Calculated properties

* ordered GaSe0.75S0.25 (P3m1), -2% isotropic strain within the (0001) plane: HSE06@PBE computed E_gap 1.96 eV